r2SCAN gives BaCu2SeS (P4/nmm) a magnetization M of 0.00 Bohr magnetons per atom.

r²SCAN+rVV10 predicts that CsInBr3 (P21/c) has a magnetization M of 0.00 Bohr magnetons per atom.

the Bethe-Salpeter equation (on r²SCAN's bands) predicts that CaGaF5 (No. 15) has an Eb^BSE (lowest singlet exciton) of 1.804 eV, an energy of the first bright exciton relative to the lowest singlet exciton of 362 meV, a total oscillator strength of the lowest bright exciton of 1.00 per nm³, an oscillator strength of the first bright exciton along its strongest polarization direction of 3.0 per nm³ and a singlet–triplet energy gap ΔEST of 193.1 meV.

PBEsol gives B2 ZrZn an ω_log of 11.9 meV and a λ × mean-squared phonon energy of 24 meV².

r2SCAN predicts that Li2GeO3 (No. 33) (remark: without LO-TO splitting) has a highest phonon wavenumber at q = 0 (without LO–TO splitting) of 848 cm^-1.

r2SCAN gives Sr2Mg7P (No. 147) a heat of formation of -0.29 eV per atom.

As measured, MnSe (Fm-3m) has a density of 5.55 g/cm³ (288 K) and a cohesive energy of 3.615 eV per atom (α, 298 K, mass spectrometry). r²SCAN+rVV10 gives rocksalt MnSe a mass density of 5.66 g cm⁻³, a formation energy with respect to competing phases of 27 meV atom⁻¹ and an atomization energy per atom of 3.98 eV per atom.

r2SCAN gives CoSi (P6/mmm) a volume of 12.2 Å³ per atom.